Calculations on rhombohedral As<sub>2</sub>SSe<sub>2</sub> in R-3m, #166 with PBEsol+D3(BJ) yield an elastic constant C44 of 43.89 GPa and a Poisson's ratio (Hill average) of 0.229.
With MACE-MPA-0 (machine-learned potential), we obtain for rhombohedral Hf<sub>2</sub>WGa<sub>3</sub> in R-3m, #166 an elastic constant C44 of 92.06 GPa, a highest zone-centre vibration of the computed cell of 251.8 cm⁻¹, a Poisson's ratio (Hill average) of 0.319, a longitudinal speed of sound in a polycrystal of 4.835 km/s, a transverse speed of sound in a polycrystal of 2.495 km/s and an elastic Debye temperature of 323.9 K.
With SevenNet-l3i5 (machine-learned potential), we obtain for tetragonal AcZnPO in P4/nmm, #129 an elastic constant C44 of 26.33 GPa, a Poisson's ratio (Hill average) of 0.343, a longitudinal speed of sound in a polycrystal of 4.340 km/s, a transverse speed of sound in a polycrystal of 2.120 km/s and an elastic Debye temperature of 268.5 K.
With GGA-PBEsol, we obtain for rhombohedral CoOsF<sub>6</sub> in R-3, #148 an elastic constant C44 of 34.23 GPa, a largest spin moment on one atom of 2.566 μB, a longitudinal speed of sound in a polycrystal of 2.861 km/s, a transverse speed of sound in a polycrystal of 1.967 km/s and an elastic Debye temperature of 269.4 K.
Calculations on TiIr4Al5 in P4/mmm with MACE-MPA-0 (machine-learned potential) yield an elastic constant C44 of 123.7 GPa, a Poisson's ratio (Hill average) of 0.307, a longitudinal speed of sound in a polycrystal of 5.475 km/s, a transverse speed of sound in a polycrystal of 2.891 km/s and an elastic Debye temperature of 398.0 K.
Calculations on La2PAs in R-3m with PET-OMat-S (machine-learned potential) yield an elastic constant C44 of 50.51 GPa, a Poisson's ratio (Hill average) of 0.262, a longitudinal speed of sound in a polycrystal of 4.610 km/s, a transverse speed of sound in a polycrystal of 2.618 km/s and an elastic Debye temperature of 283.1 K.
Calculations on FrLuS2 in P63/mmc with PET-MAD-S 1.6 (machine-learned potential) yield an elastic constant C44 of 17.71 GPa, a Poisson's ratio (Hill average) of 0.262, a longitudinal speed of sound in a polycrystal of 3.412 km/s, a transverse speed of sound in a polycrystal of 1.937 km/s and an elastic Debye temperature of 209.5 K.
Calculations on tetragonal YTiNbIr<sub>2</sub> in I-4m2, #119 with PET-OMAD-S (machine-learned potential) yield an elastic constant C44 of 35.86 GPa, a Poisson's ratio (Hill average) of 0.371, a longitudinal speed of sound in a polycrystal of 4.553 km/s, a transverse speed of sound in a polycrystal of 2.061 km/s and an elastic Debye temperature of 257.6 K.